Calculated properties

[HSE06] ordered K0.5Rb0.5MgAgTe2 [C222]: average bond length from K to its 8 closest atoms = 3.861 Å
[r2SCAN] KLiSnS2 [C2/m]: average bond length from K to its 8 closest atoms = 3.375 Å
[HSE06] ordered Rb0.5K1.5ZnSe2 [Cm]: average bond length from K to its 8 closest atoms = 3.451 Å, average bond length from Rb to its 8 closest atoms = 3.494 Å